Formula	Symmetry	System	Method	Remark	Result
AlH3(N(CH3)3) adsorbed on Al-terminated Al3Ti(110) precovered with 17.1 Al per nm²	-	A = 1.4 nm²	optB88-vdW//rev-vdW-DF2	the same calculation in rev-vdW-DF2 missed its lab check on clean surfaces	Ead (negative = bound) -0.86 eV; ΔE_ads relative to the clean surface (positive = weaker adsorption) 0.52 eV
w-ZnS:Mg with Mg at 4.17% of cation sites	-	zero external stress, random alloy modelled by one Zn46Mg2S48 SQS, no domain walls	r²SCAN+rVV10	not checked against measurements	C11 127 GPa; C12 62 GPa; C13 48 GPa; C33 152 GPa; C44 28 GPa
the reaction Ni(iPr-amd)2* + H* → Ni(iPr-amd)* + HiPr-amd* on Si-terminated NiSi2(111)	-	HiPr-amd: N,N'-diisopropylacetamidine, iPr-amd: N,N'-diisopropylacetamidinate	rev-vdW-DF2	this method missed its lab check; the path may rise further; only an estimate, as no saddle converged	ETS − EIS, with the reactants adsorbed separately as the initial state 1.75 eV
the reaction Ni(dmap)2* → Ni(dmap)* + dmap* on Ni/Si-terminated NiSi(111) precovered with 3.9 I per nm²	-	1.54 nm² cell, dmap: 1-dimethylamino-2-propoxide	optB88-vdW//rev-vdW-DF2	the same calculation in rev-vdW-DF2 missed its lab check on clean surfaces' barriers; the clean surface was searched harder than the layer	change in transition-state energy from the clean surface, with both energies relative to the gas 0.92 eV
ordered Mg0.75Cd0.25Te	P-43m, cubic	Re on the Cd site (Re_Cd), ordered phase of the alloy	HSE06	-	shortest Re–Te bond length, q = 0 2.77 Å; Re dopant offset from the lattice site at q = 0 0.00 Å
hydroxylated α-Al2O3(1-102), with 4.1 terminal OH and 4.1 bridging OH per nm²	-	etch step *Al + *OH + HF(g) + NH3(g) → *Al-F + H2O(g) + NH3(g) (HF turning OH into H2O, with NH3 as the proton's relay), 1.22 nm² cell	RPBE//r²SCAN+rVV10	not checked against measurements; a barrierless path may exist; a higher saddle may lie on the way; the saddle covers only a later part of the step	activation energy relative to the start of the reaction path 0.35 eV; TS energy relative to isolated reactants -1.42 eV
Ge(111) surface with each topmost Ge atom bonded to one H atom	-	etch step (*Ge)SiH2F + HCl(g) → *GeH + SiH2ClF(g) (HCl breaking the last Si-Ge back bond), in-plane cell area of 1.25 nm²	rev-vdW-DF2//r²SCAN+rVV10	not checked against measurements	E_ads = E(surface + reactant) − E(surface) − E(reactant) -0.21 eV; net energy change from isolated reactants to isolated products -0.58 eV; ΔE_rxn from isolated reactants to adsorbed products (before desorption) -0.78 eV; desorption energy of the gas-phase product 0.20 eV
rhombohedral lanthanum aluminium oxide	R-3c, rhombohedral	Nb on the Al site (Nb_Al), Δμi = 0 for all elements, relative to the elemental phases	rev-vdW-DF2 with HSE06 band edges	not checked against measurements	defect formation enthalpy with the Fermi energy at midgap 1.16 eV; q minimizing the formation energy E_f(q) at EF = Eg/2 above the VBM 2 e